Calculated properties

HSE06 on r²SCAN geometries gives a Ga atom (bonded to 4 O; to 5 O without the defect; 2.10 Å from the defect) at an O vacancy (charge +2; the missing O was bonded to 1 In and 2 Ga; nearest metals Ga at 2.1 Å, In at 2.2 Å, Ga at 2.4 Å, Zn at 3.0 Å and Ga at 3.0 Å) in InGaZnO<sub>4</sub> quenched into the amorphous state at 270 K ps⁻¹ (remark: such values missed their lab check; a learned potential made the glass; includes a lasting rearrangement of the glass) a C_Q (e²qQ/h) of ⁷¹Ga of -17.8 MHz.